DFT results

At the HSE06 level, SbSc2Se (R-3m, No. 166) shows a DOS within ~0.2 eV of EF of 0.393 states/eV per atom, an average Fermi velocity of 5.923 10⁵ m/s, a modulus of rigidity (Hill average) of 48.52 GPa, an isotropic Young's modulus in the Voigt–Reuss–Hill (VRH) scheme of 120.7 GPa, an elastic stiffness coefficient c11 of 136.4 GPa and an elastic stiffness coefficient c12 of 39.33 GPa.